DFT results

HfTi2Pd4Sb4 (I-42m) | r2SCAN | ω_LO,max: 243 cm⁻¹
Zr₂RuPdBi₂ (I-42d, tetragonal) | r2SCAN | ω_LO,max: 231 cm⁻¹
SnGeVO6 (P42nm) | r2SCAN+U and HSE06 | ω_LO,max: 811 cm⁻¹
PdN₂F₃ (C2/m, monoclinic) | r2SCAN+rVV10 and HSE06 | ω_LO,max: 2406 cm⁻¹
Tl2S5 (P212121) | r2SCAN and r2SCAN+rVV10 | ω_LO,max: 491 cm⁻¹
Ca₅Al₂Sb₆ (Pbam, orthorhombic) | r2SCAN and r2SCAN+rVV10 | ω_LO,max: 310 cm⁻¹
Cd₂Zn₂TeSe₃ (C2, monoclinic) | r2SCAN and r2SCAN+rVV10 | ω_LO,max: 233 cm⁻¹
Ga3AlP4 (P-43m) | r2SCAN | ω_LO,max: 457 cm⁻¹